Computed values

In$_{2}$O$_{3}$ (Ia-3) doped with tungsten to 9.5×10²⁰ cm⁻³ (3.12% of the indium sites), periodic array of neutral dopants, site beside 6 O, at the undoped r2SCAN lattice, site symmetry 2, no spin-orbit coupling
functional: HSE06 on r2SCAN geometries
remark: this method missed its lab check; another form is close in energy, and other methods may prefer it
calculated shift in band-gap energy when the undoped host is given as many electrons, balanced by a uniform positive background charge: -0.108 eV
absorption-edge upshift ΔE (undoped host + jellium, same electron concentration n): 1.134 eV
optical effective mass m*$_{opt}$ of the dopant-free host with as many extra electrons and a uniform neutralizing background: 0.368 m_0
bare plasma frequency ω$_{p}$ of the dopant-free host with equally many electrons in jellium: 1.89 eV

O-site vacancy at the (110)-plane 180° domain wall in Pca2₁ orthorhombic HfO$_{2}$, with the tetragonal pattern reversed and the polar layers in register, charge 0, defect at (0.25, 0.75, 0.25) of the non-polar parent's cell, 3-fold O site, one defect per 73 Å² of wall
functional: r2SCAN on r2SCAN+rVV10 geometries
remark: not checked against measurements
trapping energy of the defect at the domain wall, positive if attractive: 0.318 eV
absolute energy difference between the two domains: 0.003 eV

amorphous InGaZnO4 of low density (5.24 g/cm³), H atom (neighbours Zn at 1.73 Å (which has 3 O), Zn at 1.78 Å (3 O); nearest O at 2.88 and 2.93 Å) at interstitial H (charge -1; as H on metal; nearest metals Zn at 1.7 Å, Zn at 1.8 Å, Zn at 3.5 Å, Ga at 3.6 Å and In at 3.7 Å)
functional: r2SCAN
remark: such values missed their lab check, which had only other elements; a learned potential made the glass; usually not the lowest form at this charge; includes a lasting rearrangement of the glass
nuclear quadrupole coupling constant C_Q of ²H: 0.062 MHz
asymmetry parameter η of the electric field gradient tensor: 0.08

isolated neutral N–Ga diatomic system, lowest electronic state found, relative to the separate atoms
functional: scalar-relativistic CCSD(T)
remark: not checked against measurements
interaction potential at an internuclear distance of 1.5 Å: 0.009 eV
interaction potential at an internuclear distance of 1.6 Å: -1.117 eV

gas-phase reaction Bi(NMe2)2 → Bi(NMe2) + NMe2
functional: PBE0-D3(BJ)
d$_{reactant}$(Bi-N), leaving ligand: 2.128 Å
Σ(Wiberg-Mayer bond orders) to the leaving ligand: 0.91
compliance-based force constant of the bond that breaks: 197 N/m
net Bader charge on the leaving group in the reactant: -0.46 e
electronic dissociation energy to unrelaxed fragments: 183 kJ/mol

S at the Σ7 (111) twist grain boundary in fcc Cu, 0.86 solute atoms per nm²
functional: r2SCAN
remark: this method missed its lab check
lowest segregation energy E$_{seg}$,min with respect to the most stable solute site in bulk Cu (negative if bound): -0.53 eV

a shorted capacitor of wurtzite GaN (0001) between Rh(111) electrodes, 8 cation planes thick, fcc Rh strained to fit the film, abrupt single-domain model
functional: RPBE on r2SCAN+rVV10 geometries
remark: the same calculation in r2SCAN+rVV10 missed its lab check; includes any change in the interface's bonding
electron barrier change ΔΦ$_{n}$ upon polarization switching (away from the electrode minus toward it): -0.17 eV

CsCl-type IrAl, r2SCAN structure
functional: r2SCAN + SOC
resistivity–mean free path product, constant-λ approximation: 25.4 ×10⁻¹⁶ Ω m²

InN (indium nitride), $\mathrm{Si_{i}}$ defect
functional: DD-RSH-CAM
shortest Si–N bond length, q = +4: 1.76 Å

pristine W(110) compared with an amorphous Si$_{3}$N$_{4}$ surface carrying 4.3 NH$_{2}$ and 4.3 NH groups per nm², initial uptake of MoF6 after the inhibitor aniline (100 Pa; a full layer wherever it stays), precursor at 10 Pa
functional: transition-state theory on rev-vdW-DF2//r2SCAN+rVV10 (no better than guessing on published processes)
remark: this method missed its lab check on sticking probabilities; first steps on ideal surfaces, not a film's selectivity; one patch of a glass that a learned potential made; the slab has a lower form; this approach missed its lab check on selectivity; uptake on W(110) may be too high
log10[uptake rate on W(110) / uptake rate on Si$_{3}$N$_{4}$] at 250 °C: 2.2
log10[uptake rate on W(110) / uptake rate on Si$_{3}$N$_{4}$] at 400 °C: 2.9
log10[uptake rate on W(110) / uptake rate on Si$_{3}$N$_{4}$] at 550 °C: 3.3

otherwise H-passivated (110) surface of Si, band of the Si-H stretch of SiH bonded to three Si (2 modes per cell) at the reacting site before the step PH3(g) → PH2* + H* (at two bonded surface atoms (bare Si and bare Si)), 1.3 nm² cell
functional: rev-vdW-DF2
mean bond length ⟨r⟩ of the stretching bonds: 1.509 Å

aniline adsorbed on β-Si3N4(0001) with 6.0 NH2 and 6.0 NH per nm², coverage 0.67 per nm², intact
functional: r2SCAN+rVV10
remark: not checked against measurements
E$_{slab}$+ads − E$_{slab}$ − E$_{ads}$,free: -0.67 eV